Calculated properties

DFT (LDA) predicts that a (010) slab of RhCo2 (Immm) (3.6 Å slab) has a net spin moment of 1.49 Bohr magnetons per atom.
PW91 predicts that Fe2PtPd (Pmmm) has a net spin moment of 1.61 Bohr magnetons per atom.
DFT-PBEsol gives a (110) slab of L10 NiFe (14.0 Å slab) a net spin moment of 1.65 Bohr magnetons per atom.
DFT-PBEsol predicts that the (10-10) surface of MnSe (P63/mmc) (9.8 Å film) (remark: not the ground state) has a net spin moment of 2.03 Bohr magnetons per atom.